Simulation summary

crystal; symmetry; case; method; remark; result
MgZrIr2; P4/mmm; -; r2SCAN; -; "principal EFG component V_zz at the Ir site 14.7 ×10²¹ V/m²; η of the EFG at Ir 0.57; unsigned quadrupole coupling constant (QCC) of Ir 290 MHz; frequency of the uppermost Ir NQR line 152 MHz"
PdAg2Au; P4/mmm; 197Au Mössbauer spectrum; r2SCAN; -; "electric quadrupole splitting at the gold nucleus 0.94 mm/s; principal EFG component V_zz at the Au site 8.84 ×10²¹ V/m²; η of the EFG at Au 0.00"
Ta2O5; #8; substitutional hafnium impurity at the tantalum site, site 2a at 0.48 0 0.45, in the growth that favours it most; r2SCAN with HSE06 band edges; -; "energy of formation for net charge 0 with the electron chemical potential at the VBM 1.87 eV; energy of formation for net charge -1 with the electron chemical potential at the VBM 2.81 eV"
Mo2Te3Se; P3m1; -; r2SCAN+rVV10 and r2SCAN; -; "dimensionless Fröhlich hole–phonon coupling constant 0.112; hole polaron binding energy 3.4 meV; effective mass of the hole polaron 1.7 m_e"
HgIBr; #36; -; r2SCAN+rVV10; -; "principal EFG component V_zz at the Hg site -47.7 ×10²¹ V/m²; η of the EFG at Hg 0.04; unsigned quadrupole coupling constant (QCC) of Hg 446 MHz; frequency of the uppermost Hg NQR line 223 MHz"
AgPdIrO4; Imma; 193Ir Mössbauer spectrum; r2SCAN; -; "electric quadrupole splitting at the iridium nucleus 4.54 mm/s; principal EFG component V_zz at the Ir site 26.7 ×10²¹ V/m²; η of the EFG at Ir 0.80"
Ca4TiN4; #2; -; r2SCAN+SOC; -; "undoped electrical conductivity over relaxation time along the best-conducting direction at 900 K 7e-05 ×10¹⁸ per Ω m s; σ/τ (no doping, second principal direction, T = 900 K) 4.8e-05 ×10¹⁸ per Ω m s; relaxation-time-normalized conductivity at 900 K (undoped, third-highest principal value) 3e-05 ×10¹⁸ per Ω m s"
ScZrMnCo3; #160; -; r2SCAN+SOC; -; m_L(Mn) with spins along the a direction 0.017 μB
Ba4PtAu; P4/mmm; -; r2SCAN; -; "principal EFG component V_zz at the Au site 1.87 ×10²¹ V/m²; η of the EFG at Au 0.00; unsigned quadrupole coupling constant (QCC) of Au 24.7 MHz; frequency of the uppermost Au NQR line 12.4 MHz"
C2HN3; Cmc21; at 300 K; r2SCAN; -; four-phonon percentage of the total scattering rate of heat-carrying phonons 5
AgCrGeSe3; Cmcm; -; r2SCAN; -; "antiferromagnetic-to-paramagnetic transition temperature 50 K; mean-field estimate of the ordering temperature 121 K; Curie–Weiss θ 55 K; spin wave (SW) bandwidth W_SW 43 meV; maximum magnon propagation speed 4.4 km s⁻¹; smallest spin wave velocity 1.7 km s⁻¹"
Nb3Ge in contact with Ga2AsSb (001); -; -; r2SCAN with HSE06 band edges; this method failed its lab check; "Schottky barrier to the conduction band 0.22 eV; Schottky barrier to the valence band 0.19 eV"
MnO(SO4); C2/c; -; r2SCAN+SOC; -; "orbital magnetic moment of manganese with spins along [1 0 0.26] -0.014 μB; Mn orbital moment for magnetization along the b axis -0.017 μB"
RbYScBr6; #163; -; r2SCAN+rVV10; -; "mean net atomic charge of Rb from Bader analysis 0.87 e; mean net atomic charge of Y from Bader analysis 2.06 e; mean net atomic charge of Sc from Bader analysis 1.59 e; mean net atomic charge of Br from Bader analysis -0.75 e"
WOF4; #79; substitutional niobium impurity at the tungsten site, in the growth that favours it most; r2SCAN+rVV10 with HSE06 band edges; further charges may be stable; "energy of formation for net charge 0 with the electron chemical potential at the VBM 2.58 eV; energy of formation for net charge -1 with the electron chemical potential at the VBM 5.15 eV"
Ti3Ir2Pd; #123; Mössbauer signal from 193Ir nuclei; r2SCAN; -; "electric quadrupole splitting at the iridium nucleus 1.05 mm/s; principal EFG component V_zz at the Ir site 6.79 ×10²¹ V/m²; η of the EFG at Ir 0.00"
ferroelectric RbH2PO4; -; -; r2SCAN; -; "root-mean-square displacement of rubidium atoms along a at 298 K 0.155 Å; rms displacement u_rms of Rb along [010] at T = 298 K 0.155 Å; rms vibrational amplitude of rubidium in the c direction at 298 K 0.128 Å; root-mean-square displacement of hydrogen atoms along a at 298 K 0.165 Å; rms displacement u_rms of H along [010] at T = 298 K 0.166 Å; rms vibrational amplitude of hydrogen in the c direction at 298 K 0.172 Å"
Ba3ZnIrO6; C2/c; -; r2SCAN; -; "absolute value of the spin moment μ_S at the Ir site (SOC included) 0.20 μB; total spin mag. moment incl. SO coupling 0.41 μB per formula unit"
Cmcm YSi (010)/Cm B4C (010) interface; -; -; r2SCAN+rVV10; this method failed a lab check: work of separation; interface separation energy 2.43 J/m2
P63/mmc WS2 (0001) with a P63mc GaN (0001)A overlayer; -; -; r2SCAN+rVV10 with HSE06 band edges; -; "valence-band edge of the film above that of the substrate -0.32 eV; conduction-band edge of the film above that of the substrate 1.38 eV"
Te; #148; arsenic substitutional, in the growth that favours it most; r2SCAN+rVV10 with HSE06 band edges; further charges may be stable; energy of formation for net charge -1 with the electron chemical potential at the VBM 0.74 eV
pyrite-type RuO2; -; -; r2SCAN; The state that began with all its spins parallel has lost its moments, and lies 5.9 meV per spin above this order in r2SCAN, which is far less than parallel spins do in the model. So its spins don't follow the model, and none of these values can be relied on; "antiferromagnetic-to-paramagnetic transition temperature 139 K; mean-field estimate of the ordering temperature 278 K; smallest spin wave velocity 52 km s⁻¹"
AuSO4; #2; at 300 K; r2SCAN+rVV10; -; "four-phonon percentage of the total scattering rate of heat-carrying phonons 14; coherences' conductivity κ_C as a percentage of total lattice thermal conductivity 6"
Cs3AuPo; #176; Mössbauer signal from 197Au nuclei; r2SCAN+rVV10; -; "electric quadrupole splitting at the gold nucleus -5.67 mm/s; principal EFG component V_zz at the Au site -53.5 ×10²¹ V/m²; η of the EFG at Au 0.00"
SrNiN; #131; -; r2SCAN; -; "closest Ni–N contact distance 1.80 Å; closest Sr–N contact distance 2.64 Å"
VCoPt; #63; -; r2SCAN; -; "principal EFG component V_zz at the Pt site 11.4 ×10²¹ V/m²; η of the EFG at Pt 0.17"
KBPO4F; Cc; -; r2SCAN; -; "root-mean-square displacement of fluorine atoms along a at 298 K 0.125 Å; rms displacement u_rms of F along [010] at T = 298 K 0.131 Å; rms vibrational amplitude of fluorine in the c direction at 298 K 0.111 Å"
I-42d MgGeP2 (001)/F-43m AlAs (100) interface, coincidence cell 2; -; -; r2SCAN+rVV10; -; interface separation work (W_sep) 2.42 J/m2
amorphous Nb2O5; -; interstitial B, mean over sites; HSE06; "this method missed its lab check; a learned potential made the glass; only 1 of 6 sites gave a value"; "vertical CTL (+1 → +2) vs. VBM 2.54 eV; vertical charge transition level below the CBM, charge +1 to +2 1.76 eV"
CeIrSi3; #107; -; r2SCAN; -; "principal EFG component V_zz at the Ir site -10.3 ×10²¹ V/m²; η of the EFG at Ir 0.02; unsigned quadrupole coupling constant (QCC) of Ir 203 MHz; frequency of the uppermost Ir NQR line 101 MHz"
Hf8C2O; #12; -; r2SCAN; -; "elastic modulus c66 32.6 GPa; elastic modulus c25 2.5 GPa; elastic modulus c35 -4.4 GPa"
NaZn(SO4)F; #15; valence-band holes; HSE06+SOC; -; "thermopower at 900 K for a doping level of 1e+18 cm⁻³ 841 μV/K; thermopower at 900 K for a doping level of 1e+19 cm⁻³ 643 μV/K; thermopower at 900 K for a doping level of 1e+20 cm⁻³ 444 μV/K; thermopower at 900 K for a doping level of 1e+21 cm⁻³ 250 μV/K"